Simulation summary

Zn20W6ON24Te (space group P3), neutral Zn vacancy, Zn-rich
functional: r2SCAN meta-GGA
formation energy: 2.50 eV

CaY7Si3O20As (space group P1), point defect V_O^×, O-rich
functional: r2SCAN meta-GGA
formation energy: 2.69 eV

Zn2Mg4As2Te3 (space group P6_3/mmc), point defect V_Te^×, Te-rich
functional: r2SCAN+rVV10
formation energy: 3.61 eV

PdNiV (space group Pmmn), point defect Vac_Ni^×, Ni-rich
functional: r2SCAN meta-GGA
formation energy: 1.91 eV

FeAl2O4 (space group Pm), neutral Fe vacancy, Fe-rich
functional: r2SCAN+U
formation energy: 1.29 eV

HfMnN (space group P2_1/m), point defect V_N^×, N-rich
functional: r2SCAN meta-GGA
formation energy: 3.75 eV

LiNbO2 (space group Cm), neutral Nb vacancy, Nb-rich
functional: r2SCAN meta-GGA
formation energy: 1.15 eV

Ba3AuO4 (space group I4/mmm), neutral O vacancy, O-rich
functional: r2SCAN+rVV10
formation energy: 2.43 eV

PtNiW (space group Ama2), point defect V_Ni^×, Ni-rich
functional: r2SCAN meta-GGA
formation energy: 1.81 eV

Nowotny–Juza ZnLiN, point defect V_N^×, N-rich
functional: r2SCAN meta-GGA
formation energy: 2.46 eV

InPaO4 (space group P2/c), neutral O vacancy, O-rich
functional: r2SCANh
formation energy: 4.67 eV

AgY4Si3As2 (space group R-3m), point defect V_Y^×, Y-rich
functional: r2SCAN meta-GGA
formation energy: 4.07 eV